## InAs–Al0.8125In0.1875Sb heterointerface, (001) orientation, at the in-plane lattice constant of AlAs0.25Sb0.75
HSE06 with spin–orbit coupling results
conduction band offset Ec(In0.1875Al0.8125Sb) − Ec(InAs): 1.28 eV
valence band offset Ev(InAs) − Ev(In0.1875Al0.8125Sb): -0.393 eV
calculated energy gap of InAs: 0.307 eV
calculated energy gap of Al0.8125In0.1875Sb: 1.20 eV

## β-Al0.25In0.5Ga1.25O3–β-In0.5Al0.5GaO3 heterointerface, (−201) orientation, at the in-plane lattice constant of β-In0.5Al0.5GaO3
a dielectric-dependent hybrid with spin–orbit coupling results
conduction band offset Ec(β-In0.5Al0.5GaO3) − Ec(β-Al0.25In0.5Ga1.25O3): 0.125 eV
calculated energy gap of β-Al0.25In0.5Ga1.25O3: 4.60 eV
calculated energy gap of β-In0.5Al0.5GaO3: 4.69 eV

## Cd0.875Zn0.125Se–Zn0.5Mg0.5Se0.5Te0.5 heterointerface, (001) orientation, at the in-plane lattice constant of Zn0.25Cd0.75Se
HSE06 with spin–orbit coupling results
conduction band offset Ec(Zn0.5Mg0.5Se0.5Te0.5) − Ec(Zn0.125Cd0.875Se): 1.13 eV
valence band offset Ev(Zn0.125Cd0.875Se) − Ev(Zn0.5Mg0.5Se0.5Te0.5): -0.205 eV
calculated energy gap of Cd0.875Zn0.125Se: 1.44 eV
calculated energy gap of Zn0.5Mg0.5Se0.5Te0.5: 2.36 eV

## Ge0.375Si0.625–Ge heterointerface, (001) orientation, at the in-plane lattice constant of Ge0.375Si0.625
HSE06 with spin–orbit coupling results
conduction band offset Ec(Ge) − Ec(Si0.625Ge0.375): 0.313 eV
valence band offset Ev(Si0.625Ge0.375) − Ev(Ge): -0.654 eV
calculated energy gap of Ge0.375Si0.625: 0.990 eV
calculated energy gap of Ge: 0.649 eV

## MgS/MgS0.625Se0.125Te0.25 on GaAs(001)
HSE06 with spin–orbit coupling results
conduction band offset Ec(MgS0.625Se0.125Te0.25) − Ec(MgS): -0.0307 eV
calculated energy gap of MgS: 4.53 eV
calculated energy gap of MgS0.625Se0.125Te0.25: 2.78 eV

## Ga0.375Al0.625N–Ga0.25Al0.75N heterointerface, (0001) orientation, at the in-plane lattice constant of In0.0625Ga0.9375N
HSE06 with spin–orbit coupling results
conduction band offset Ec(Al0.75Ga0.25N) − Ec(Al0.625Ga0.375N): 0.161 eV
calculated energy gap of Ga0.375Al0.625N: 4.18 eV
calculated energy gap of Ga0.25Al0.75N: 4.41 eV

## Cd0.75Zn0.25Se–Mg0.75Zn0.25Se heterointerface, (001) orientation, at the in-plane lattice constant of InP
HSE06 with spin–orbit coupling results
conduction band offset Ec(Zn0.25Mg0.75Se) − Ec(Zn0.25Cd0.75Se): 0.923 eV
valence band offset Ev(Zn0.25Cd0.75Se) − Ev(Zn0.25Mg0.75Se): 0.679 eV
calculated energy gap of Cd0.75Zn0.25Se: 1.51 eV
calculated energy gap of Mg0.75Zn0.25Se: 3.11 eV

## Ge0.53125Si0.46875–Si heterointerface, (001) orientation, at the in-plane lattice constant of Si0.75Ge0.25
HSE06 with spin–orbit coupling results
conduction band offset Ec(Si) − Ec(Si0.46875Ge0.53125): -0.344 eV
valence band offset Ev(Si0.46875Ge0.53125) − Ev(Si): 0.426 eV
calculated energy gap of Ge0.53125Si0.46875: 0.879 eV
calculated energy gap of Si: 0.961 eV

## Cd0.9375Zn0.0625Te–Mg0.75Zn0.25Te heterointerface, (001) orientation, at the in-plane lattice constant of Zn0.1875Cd0.8125Te
HSE06 with spin–orbit coupling results
conduction band offset Ec(Zn0.25Mg0.75Te) − Ec(Zn0.0625Cd0.9375Te): 0.752 eV
valence band offset Ev(Zn0.0625Cd0.9375Te) − Ev(Zn0.25Mg0.75Te): 0.514 eV
calculated energy gap of Cd0.9375Zn0.0625Te: 1.28 eV
calculated energy gap of Mg0.75Zn0.25Te: 2.55 eV

## In0.3125Ga0.6875As0.75Sb0.25/In0.1875Al0.8125As0.6875Sb0.3125 on InP(001)
HSE06 with spin–orbit coupling results
conduction band offset Ec(In0.1875Al0.8125As0.6875Sb0.3125) − Ec(In0.3125Ga0.6875As0.75Sb0.25): 0.798 eV
valence band offset Ev(In0.3125Ga0.6875As0.75Sb0.25) − Ev(In0.1875Al0.8125As0.6875Sb0.3125): 0.330 eV
calculated energy gap of In0.3125Ga0.6875As0.75Sb0.25: 0.495 eV
calculated energy gap of In0.1875Al0.8125As0.6875Sb0.3125: 1.62 eV

## AlN–Ga0.375Al0.625N heterointerface, (0001) orientation, at the in-plane lattice constant of Ga0.375Al0.625N
HSE06 with spin–orbit coupling results
conduction band offset Ec(Al0.625Ga0.375N) − Ec(AlN): -0.623 eV
calculated energy gap of AlN: 5.43 eV
calculated energy gap of Ga0.375Al0.625N: 4.61 eV

## Si/Ge0.875Sn0.125 on Si0.59375Ge0.40625(001)
HSE06 with spin–orbit coupling results
conduction band offset Ec(Ge0.875Sn0.125) − Ec(Si): 0.504 eV
valence band offset Ev(Si) − Ev(Ge0.875Sn0.125): -1.09 eV
calculated energy gap of Si: 0.854 eV

## Zn0.5625Cd0.4375Se/MgS0.375Se0.625 on Zn0.625Cd0.375Se(001)
HSE06 with spin–orbit coupling results
conduction band offset Ec(MgS0.375Se0.625) − Ec(Zn0.5625Cd0.4375Se): 0.931 eV
valence band offset Ev(Zn0.5625Cd0.4375Se) − Ev(MgS0.375Se0.625): 1.01 eV
calculated energy gap of Zn0.5625Cd0.4375Se: 1.80 eV
calculated energy gap of MgS0.375Se0.625: 3.74 eV

## In0.125Ga0.875As0.1875Sb0.8125–In0.5Al0.5As0.5Sb0.5 heterointerface, (001) orientation, at the in-plane lattice constant of GaSb
HSE06 with spin–orbit coupling results
conduction band offset Ec(In0.5Al0.5As0.5Sb0.5) − Ec(In0.125Ga0.875As0.1875Sb0.8125): 0.250 eV
valence band offset Ev(In0.125Ga0.875As0.1875Sb0.8125) − Ev(In0.5Al0.5As0.5Sb0.5): 0.430 eV
calculated energy gap of In0.125Ga0.875As0.1875Sb0.8125: 0.355 eV
calculated energy gap of In0.5Al0.5As0.5Sb0.5: 1.03 eV

## In0.5Al0.1875Ga0.3125As/In0.1875Al0.8125As0.8125Sb0.1875 on InP(001)
HSE06 with spin–orbit coupling results
conduction band offset Ec(In0.1875Al0.8125As0.8125Sb0.1875) − Ec(In0.5Al0.1875Ga0.3125As): 0.670 eV
valence band offset Ev(In0.5Al0.1875Ga0.3125As) − Ev(In0.1875Al0.8125As0.8125Sb0.1875): 0.0892 eV
calculated energy gap of In0.5Al0.1875Ga0.3125As: 0.931 eV
calculated energy gap of In0.1875Al0.8125As0.8125Sb0.1875: 1.69 eV

## In0.375Ga0.625As/AlAs0.6875Sb0.3125 on In0.375Ga0.625As(001)
HSE06 with spin–orbit coupling results
conduction band offset Ec(AlAs0.6875Sb0.3125) − Ec(In0.375Ga0.625As): 0.714 eV
valence band offset Ev(In0.375Ga0.625As) − Ev(AlAs0.6875Sb0.3125): 0.141 eV
calculated energy gap of In0.375Ga0.625As: 0.743 eV
calculated energy gap of AlAs0.6875Sb0.3125: 1.60 eV